At the r2SCAN on r2SCAN+rVV10 geometries level, a surface Ir atom (bonded to 9 Ir, and to Cl of the adsorbate; level with the adsorbate-free surface's top heavy atom; one of 3 alike) beside the adsorbed product of the step HfCl4 → HfCl3* + Cl* on bare (111)-oriented iridium surface (surface coverage 0.98 nm⁻²) (remark: the product may have lower forms) shows a net Bader charge of the iridium atom in the ground state of 0.04 e, a Bader charge on Ir in the core-hole state, including the charge of the hole of -0.11 e and a range (max − min) of Ir 4f7/2 shifts over like atoms in the initial-state approximation of 0.06 eV.